Crystal  Symmetry  Functional  Result
Pt2Ni12Ge7  #174  DFT (r2SCAN)  mean atomic volume 12.2 Å³/atom
Al4AgPt3Ca2  #115  DFT (r2SCAN)  real part of the dielectric function at 633 nm -14; imaginary part of the dielectric constant at a wavelength of 633 nm 11